First-principles data

amorphous In-Zn mixed oxide with a molar In-to-Zn ratio of 2:1, O atom (neighbours Zn at 2.00 Å (which has 4 O), In at 2.19 Å (6 O), In at 2.27 Å (6 O), In at 2.28 Å (6 O)), defect-free, quenched sample 6, 1 eV broadening, energy scale calibrated to ZnO's measured peak by LAK with a full core hole on r2SCAN geometries (remark: such values missed their lab check; a learned potential made the glass) → O K-edge XANES onset energy at σ = 0.25 Mb 531.56 eV, centroid energy of the O K-edge absorption spectrum between 528 and 548 eV 538.12 eV, energy of the 1st of 2 peaks in the oxygen K-edge X-ray absorption spectrum 533.6 eV, E_peak (O K-edge XAS, 2nd of 2 peaks) 537.2 eV
a-In–Ga–Zn–O with cation ratio In:Ga:Zn = 1:4:1, O atom (neighbours Ga at 1.88 Å (which has 3 O), Zn at 1.92 Å (4 O), In at 2.09 Å (5 O); 2.92 Å from the defect) at an O vacancy (charge 0; the missing O was bonded to 3 Ga and 1 Zn; nearest metals Ga at 1.4 Å, Ga at 1.8 Å, Ga at 2.4 Å, Zn at 2.5 Å and Ga at 3.7 Å), 1 eV broadening, energy scale calibrated to ZnO's measured peak by r2SCAN with half a core hole (remark: such values missed their lab check; a learned potential made the glass) → O K-edge XANES onset energy at σ = 0.25 Mb 531.50 eV, centroid energy of the O K-edge absorption spectrum between 528 and 548 eV 538.92 eV, energy of the 1st of 4 peaks in the oxygen K-edge X-ray absorption spectrum 533.7 eV, E_peak (O K-edge XAS, 2nd of 4 peaks) 537.0 eV, O K-edge XANES peak position (peak 3 of 4) 541.8 eV, E_peak (O K-edge XAS, peak 4 of 4) 546.8 eV
amorphous InGaZnO4 of low density (5.24 g/cm³), O atom (neighbours Ga at 1.81 Å (which has 4 O), Zn at 1.87 Å (3 O), Zn at 1.98 Å (4 O)), defect-free, quenched sample 6, 1 eV broadening, energy scale calibrated to ZnO's measured peak by r2SCAN with a full core hole (remark: such values missed their lab check; a learned potential made the glass) → O K-edge XANES onset energy at σ = 0.25 Mb 532.08 eV, centroid energy of the O K-edge absorption spectrum between 528 and 548 eV 538.48 eV, energy of the 1st of 2 peaks in the oxygen K-edge X-ray absorption spectrum 534.3 eV, E_peak (O K-edge XAS, 2nd of 2 peaks) 536.1 eV
amorphous In-Ga mixed oxide with a molar In-to-Ga ratio of 1:1, O atom (neighbours In at 2.06 Å (which has 5 O), In at 2.06 Å (5 O), In at 2.11 Å (6 O); 2.77 Å from the defect) at an O vacancy (charge 0; the missing O was bonded to 3 In and 1 Ga; nearest metals Ga at 1.5 Å, In at 2.0 Å, In at 2.4 Å, In at 2.5 Å and Ga at 3.5 Å), 1 eV broadening, energy scale calibrated to ZnO's measured peak by r2SCAN with a full core hole (remark: such values missed their lab check; a learned potential made the glass) → O K-edge XANES onset energy at σ = 0.25 Mb 531.38 eV, centroid energy of the O K-edge absorption spectrum between 528 and 548 eV 538.33 eV, energy of the 1st of 3 peaks in the oxygen K-edge X-ray absorption spectrum 532.6 eV, E_peak (O K-edge XAS, 2nd of 3 peaks) 535.6 eV, O K-edge XANES peak position (peak 3 of 3) 539.3 eV